{"formula": "CuS2", "sg": "Pnnm, No. 58", "xc": "PBE", "enthalpy of formation [eV per atom]": -0.10}
{"formula": "ZrSSe", "sg": "P-6m2, No. 187", "case": "Sb dopant on a Se site (Sb_{Se}), 1 in 8", "xc": "GFN1-xTB (tight binding)", "remark": "doubtful: it relaxed to a cell whose proportions differ from the given one's by over 8%", "average DOS within approximately ±0.4 eV of the Fermi level [states/eV per atom]": 0.613}
{"formula": "ordered Sn0.25Ge0.375Si0.375", "sg": "Pm, No. 6", "case": "neutral Sn on the Si site (Sn_{Si}) (next to 1 Ge and 3 Sn), 32-atom cell, from the pure elements", "xc": "PBE", "energy of formation [eV]": 0.36}
{"formula": "wurtzite ZnSe(10-10) surface", "sg": "P63mc, No. 186", "case": "3.5 Å film", "xc": "PBEsol", "remark": "doubtful: it includes the strain energy of another functional's geometry", "surface energy per unit area [J m-2]": 0.31, "observed": "ZnSe (F-43m): surface energy = 0.6 J/m² ((110) face, fracture energy, fracture experiments)"}